DFT results

PBEsol gives tetragonal GdSn3 (P4/mmm) a calculated electronic band gap of 0.00 eV.